Simulation summary

PET-MAD-S 1.6 (machine-learned potential) predicts that AuPt₃Sb₈ (R-3) has an elastic tensor component C44 of 48.06 GPa, an isotropic Poisson ratio (VRH) of 0.286, a longitudinal acoustic velocity (polycrystalline average) of 3.804 km/s, a speed of sound (shear waves, polycrystal) of 2.082 km/s and a Debye temperature (elastic) of 241.0 K.